Formula  System  Theory  Remark  Result
amorphous Si64Al36 oxynitride with 52% N  -  r²SCAN+rVV10  a learned potential made the glass  k_min(300 K) in the Cahill-Pohl model 1.4 W m-1 K-1; Cahill minimum lattice thermal conductivity κ_min at high temperature 2.0 W m-1 K-1; compressional wave velocity 8.54 km/s; transverse sound velocity 4.82 km/s
amorphous Fe83B17  -  r²SCAN  a learned potential made the glass; this method failed its lab check  κ_ph at room temperature 0.98 W m-1 K-1
amorphous Sb48Ge5Se47  -  r²SCAN+rVV10  a learned potential made the glass  volumetric mass density 5.39 g/cm³
amorphous hafnium yttrium lanthanum aluminum oxide (Hf0.43Y0.37La0.15Al0.05O1.715)  -  r²SCAN+rVV10  a learned potential made the glass; this method failed its lab check; its conductivities tend to be low  κ_AF at 100 K 0.416 W m-1 K-1; κ_AF at 150 K 0.567 W m-1 K-1; κ_AF at 200 K 0.675 W m-1 K-1; κ_AF at 250 K 0.750 W m-1 K-1; κ_AF at 400 K 0.864 W m-1 K-1; κ_AF at 500 K 0.898 W m-1 K-1
a-Te-Sb-Ge-Se (29 at.% Sb, 26 at.% Ge and 5 at.% Se, balance Te)  -  r²SCAN with HSE06's shift  a learned potential made the glass  n(1550 nm) 5.153
a-HfO2  Ge atom occupying a Hf site (GeHf), mean over sites  HSE06  this method failed its lab check; a learned potential made the glass  (0/-2) level relative to the valence band maximum 3.41 eV; (0/-2) level's depth below the conduction band minimum 2.20 eV
an amorphous solid of 38.7% Si3N4, 61.3% AlN by moles  -  r²SCAN+rVV10  a learned potential made the glass  average BEC of Al 2.79 e; average BEC of N -2.51 e; average BEC of Si 3.21 e
Fe-B-Cr metallic glass (13 at.% B and 8 at.% Cr, balance Fe)  -  r²SCAN  a learned potential made the glass  mass per unit volume 7.359 g/cm³; average CN 12.445; avg. bond length 2.523 Å; formation energy relative to the pure elements 0.107 eV per atom
a-AlSiON (25 at.% Al, 14.7 at.% Si, 47.7 at.% O and 12.7 at.% N)  -  r²SCAN  a learned potential made the glass  energy of formation (E_form) -2.595 eV per atom
glassy 40.4ZnO–31.9GeO2–21.3WO3–6.4Ga2O3 (mol%)  -  r²SCAN+rVV10  a learned potential made the glass  harmonic lattice specific heat C_V at 100 K 0.197 J/(g K); harmonic lattice specific heat C_V at 150 K 0.279 J/(g K); harmonic lattice specific heat C_V at 200 K 0.341 J/(g K); harmonic lattice specific heat C_V at 250 K 0.388 J/(g K); harmonic lattice specific heat C_V at room temperature 0.424 J/(g K); harmonic lattice specific heat C_V at 400 K 0.473 J/(g K)
amorphous zinc tin gallium indium oxide (Zn0.42Sn0.31Ga0.22In0.05O1.445)  -  r²SCAN+rVV10  a learned potential made the glass  volumetric mass density 6.05 g/cm³
a-Zr-Y-O (cation ratio Zr:Y = 81:19)  -  r²SCAN+rVV10  a learned potential made the glass  volumetric mass density 5.43 g/cm³